Simulation summary

At the DFT-r2SCAN level, tetragonal scandium manganese germanide ScMn₂Ge₂ in I4/mmm, tetragonal shows a bulk modulus of 80 GPa. At the DFT-r2SCAN level, cubic La₂FeGa₆ intermetallic in Fm3̄m, cubic shows a bulk modulus of 76 GPa. According to r2SCAN+U, ZnMnFe4O8 in F-43m has a bulk modulus of 178 GPa. According to DFT-r2SCAN, tetragonal CaNbRh₂ intermetallic in P4/mmm, tetragonal has a bulk modulus of 115 GPa. According to DFT-r2SCAN, orthorhombic yttrium tungsten boride YW₃B₄ in Pmm2, orthorhombic has a bulk modulus of 232 GPa. According to DFT-r2SCAN, hexagonal PtAu₃ intermetallic in P6̄m2, hexagonal has a bulk modulus of 178 GPa. At the DFT-r2SCAN level, cubic strontium lanthanum boride SrLaB₁₂ in Fm3̄m, cubic shows a bulk modulus of 168 GPa. According to r2SCAN+U, triclinic FeMg₇Si₄O₁₆ in P1̄, triclinic has a bulk modulus of 133 GPa. According to DFT-r2SCAN, zeta-Nb₂O₅ has a bulk modulus of 122 GPa. At the DFT-r2SCAN level, orthorhombic Ba₃Rh₃In intermetallic in Cmcm, orthorhombic shows a bulk modulus of 48 GPa. At the DFT-r2SCAN level, Ca2GaAl3 in R-3m shows a bulk modulus of 60 GPa. According to DFT-r2SCAN, orthorhombic yttrium zirconium copper silicide YZr₂Cu₄Si₄ in Immm, orthorhombic has a bulk modulus of 140 GPa. According to DFT-r2SCAN, cubic Y₁₂Rh₆Sn intermetallic in Im3̄, cubic has a bulk modulus of 66 GPa. At the DFT-r2SCAN level, orthorhombic MgPdAl intermetallic in Imma, orthorhombic shows a bulk modulus of 109 GPa. At the DFT-r2SCAN level, monoclinic strontium palladium oxide Sr₆Pd₅O₁₅ in C2, monoclinic shows a bulk modulus of 99 GPa. According to DFT-r2SCAN, monoclinic BaLa₃In₂ intermetallic in Pm, monoclinic has a bulk modulus of 33 GPa.